Compound  Space group  Case  Method  Softest optical mode frequency at q = 0 (negative if unstable) [1/cm]
trigonal Ba₂Bi₂Te₅  No. 164  -  r²SCAN+rVV10  -48.68
HgTe  P3221  at 2 GPa  r2SCAN meta-GGA  25.09
orthorhombic CuInSSe  No. 25  -0.75% uniaxial strain parallel to [100]  MACE-MPA-0 (machine-learned potential)  54.99
L12 Ni₃Fe  -  at p = 5 GPa  EAM (force field)  302.3